* YbAuIn2 (space group Cmcm), (001) surface, 7.5 Å film: MS-PBEl electron work function 3.88 eV